First-principles data

At the HISS level, an O vacancy in monoclinic HfO2 (O site with Hf coordination number 4 and average bond distance 2.20 Å, supercell moment 1 μB for charge +1, 0 μB for charge 0, metastable atomic arrangement for charge +1) (remark: such barriers missed their lab check, and real ones can be far lower) shows a classical electron-capture energy barrier from the crossing of the configuration-coordinate curves, initial charge +1 of 0.36 eV and a ΔE_b for e⁻ capture (Marcus), initial charge state +1 of 0.34 eV.
At the r²SCAN level, a vacancy of O next to a vacancy of O in InGaZnO4 [P2/m] (with its cations ordered, on the O site with 3 In + 1 Zn neighbours at a mean 2.12 Å and the O site with 3 In + 1 Zn neighbours at a mean 2.12 Å, net spin 1 μB at charge +1 and 0 μB at charge 0, in a metastable form at charge 0) (remark: one charge is never the lowest (negative U); one charge would lose its carrier to a band; such barriers missed their lab check, and real ones can be far lower) shows a classical electron-capture energy barrier from the crossing of the configuration-coordinate curves, initial charge +1 of 0.39 eV and a classical barrier for hole capture at charge state 0 (configuration-coordinate diagram) of 0.31 eV.
According to HSE06, Ti replacing Si in 4H-SiC (at a cubic (k) Si lattice site, total spin moment 0 μB in the 0 charge state and 1 μB in the -1 charge state) (remark: such barriers missed their lab check, and real ones can be far lower) has a classical electron-capture energy barrier from the crossing of the configuration-coordinate curves, initial charge 0 of 0.04 eV and a ΔE_b for e⁻ capture (Marcus), initial charge state 0 of 0.04 eV.
At the DD-r2SCAN level, Cu at an interstitial site in α-quartz SiO2 (total magnetic moment 0 μB for q = +1 and 1 μB for q = 0) (remark: one charge is never the lowest (negative U); one vibration describes it poorly; from an extrapolated curve; such barriers missed their lab check, and real ones can be far lower) shows a classical electron-capture energy barrier from the crossing of the configuration-coordinate curves, initial charge +1 of 0.04 eV and a ΔE_b for e⁻ capture (Marcus), initial charge state +1 of 0.01 eV.